Simulation summary

DFT (PBE) run on Co7 Pd6 Pt1 [P4/mmm] finished: near-Fermi-level density of states (DOS, window half-width ≈ 0.4 eV) = 1.190 states/eV per atom, electron spin polarization in an energy window around E_F = -72.40 %, largest on-site spin moment = 1.910 Bohr magnetons